La impurity in tungsten hemicarbide (P-31m, trigonal) (element-rich limits at μ_i = μ_i(pure element) or where a vacancy formation energy reaches zero, other compounds neglected) was studied in RPBE on r²SCAN geometries (remark: the same calculation in r2SCAN missed its lab check), where its equilibrium E_a for W-vacancy-assisted diffusion from the ground-state site, W-rich equals 3.39 eV and its equilibrium activation energy for diffusion by the W vacancy mechanism, relative to its most stable site (C-rich limit) equals 3.34 eV.